{"compound": "orthorhombic Hf1 K2 O3", "space_group": "Cmc2_1", "method": "r²SCAN0", "theoretical smallest direct band-gap energy E_g,dir [eV]": 5.73, "density [g cm⁻³]": 4.10}
{"compound": "tetragonal Pb1 Pd1 Ti1", "space_group": "P-4", "system": "(201)-oriented surface", "method": "DFT-r2SCAN", "remark": "may be polar", "specific surface energy [J m⁻²]": 1.3}
{"compound": "trigonal Ge1 O6 Re2", "space_group": "P-31m", "method": "DFT-r2SCAN", "magnetization M [Bohr magnetons per atom]": 0.0}
{"compound": "orthorhombic As1 B2 O6 Rb1", "space_group": "Pna2_1", "method": "DFT-r2SCAN", "density [g cm⁻³]": 3.23, "formation energy with respect to competing phases [meV per atom]": 6, "cohesive energy E_c [eV/atom]": 5.43}
{"compound": "cubic calcium chloride (CaCl2)", "space_group": "Fm-3m", "method": "PBE0", "heat of formation [eV/atom]": -2.5, "experimental value": "CaCl2 (Pnnm): formation enthalpy = -796.2 kJ/mol (298 K)"}
{"compound": "tetragonal Ge4 La3 N11 Ti2", "space_group": "P4_2bc", "method": "TASK", "TASK-calculated energy separation between the lowest direct gap and the fundamental gap [eV]": 0.00}
{"compound": "Sb2TeSe2", "space_group": "R3m", "method": "r²SCAN+rVV10 with the gap of HSE06, with independent particles", "k_film(193 nm)": 1.41, "thin-film refractive index (n) at λ = 193 nm": 0.94}
{"compound": "rhombohedral K1 O2 Sm1", "space_group": "R-3m", "method": "DFT-HSE06", "remark": "4f levels left out", "theoretical smallest direct band-gap energy E_g,dir [eV]": 5.41}
{"compound": "rhombohedral Nb2CH", "space_group": "R-3m", "system": "(10-17)-oriented surface", "method": "DFT-r2SCAN", "specific surface energy [J m⁻²]": 2.4}
{"compound": "orthorhombic Ac1 O6 Ta2", "space_group": "Pmma", "method": "r²SCAN+rVV10", "heat of formation [eV/atom]": -3.3}
{"compound": "monoclinic Al3 As1 S3", "space_group": "Cm", "method": "DFT-r2SCAN", "heat of formation [eV/atom]": -1.0}
{"compound": "triclinic Hg1 O8 Sm1 W2", "space_group": "P-1", "system": "(001)-oriented surface, another cut of the same face", "method": "DFT-r2SCAN", "specific surface energy [J m⁻²]": 0.6}
{"compound": "rhombohedral Fe7 Ta6", "space_group": "R-3m", "method": "DFT-r2SCAN", "density [g cm⁻³]": 13.21, "formation energy with respect to competing phases [meV per atom]": -4, "cohesive energy E_c [eV/atom]": 6.28, "total density of states (TDOS) at E_F [per eV per atom]": 0.78}
{"compound": "rhombohedral nitrosonium hexafluoroarsenate ((NO)(AsF6))", "space_group": "R3", "method": "r²SCAN+rVV10", "theoretical bandgap [eV]": 3.3}
{"compound": "FeCo2Ni3Pt3", "space_group": "Imm2", "method": "DFT-r2SCAN", "maximum on-site magnetic moment [μB]": 3.25, "J_s [T]": 1.06, "modulus of the electron spin polarization P(E_F) [%]": 55, "min(E_non-FM) − E_FM [meV per magnetic atom]": 83}
{"compound": "Nb2Fe2SnTe", "space_group": "P-4m2", "system": "(112) surface, no spin", "method": "r²SCAN+rVV10", "work function φ [eV]": 4.2}
{"compound": "tetragonal Ge1 Ru4 Sn1 Ta1 Y1", "space_group": "P4/mmm", "method": "DFT-r2SCAN", "V/N [Å3/atom]": 16}
{"compound": "rhombohedral Cu5 Li2 S5", "space_group": "R-3m", "method": "DFT-r2SCAN", "V/N [Å3/atom]": 16}
{"compound": "ziesite (copper pyrovanadate)", "method": "r²SCAN+U", "G [GPa]": 30, "Young modulus [GPa]": 81}
{"compound": "tetragonal K4 Mg2 Si4 Ti1 Zr1", "space_group": "P-42m", "method": "DFT-r2SCAN", "V/N [Å3/atom]": 28}
{"compound": "rhombohedral Cr3 Ga2 O12", "space_group": "R-3", "method": "DFT-r2SCAN", "heat of formation [eV/atom]": -1.8}
{"compound": "triclinic Mg1 O5 Sn2", "space_group": "P-1", "method": "DFT-HSE06", "theoretical smallest direct band-gap energy E_g,dir [eV]": 3.91, "density [g cm⁻³]": 6.01, "formation energy with respect to competing phases [meV per atom]": 37}
{"compound": "Nb15Si4N21", "space_group": "P3m1", "method": "Meep, on r²SCAN", "wire-grid polarizer extinction ratio at 248 nm [dB]": 47.1, "wire-grid transmission for the passed polarisation at 248 nm [%]": 42}
{"compound": "delafossite copper scandium oxide", "space_group": "R-3m", "method": "derived from first-order quasi-harmonic phonons in HSE06 (with r²SCAN's k-mesh correction)", "HSE06-calculated strength of the thermoelastic relaxation at 300 K [parts per thousand]": 3.47}